gaseous TiPh(OMe)3, name: trimethoxo(phenyl)titanium / ωB97M-V//ωB97X-D3(BJ) / Ti 3d component of the MO hosting the attached electron after geometry relaxation of the anion: 80 % / C 2p component of the MO hosting the attached electron after geometry relaxation of the anion: 7 % / O 2p component of the MO hosting the attached electron after geometry relaxation of the anion: 5 % / added-electron orbital character not attributable to occupied free-atom shells (geometry-optimized anion): 7 % / root-mean-square radius of the excess electron's orbital at the optimized anion geometry: 1.4 Å